Simulation summary

Within r2SCAN+rVV10, orthorhombic NbIrS4 (space group Pmn21) (at 600 kelvin) is found to have a third- to second-order force ratio F_3/F_2 in percent at classical thermal displacements of 20, a four-phonon scattering as a percentage of all scattering of heat-carrying phonons of 5 and a tunnelling contribution as a percentage of thermal conductivity of 3.

Within r2SCAN+rVV10, AgMn2InTe4 (space group I-42m) is found to have a specific heat capacity at constant volume c_V (T = 298 K) of 0.229 kJ/(kg K).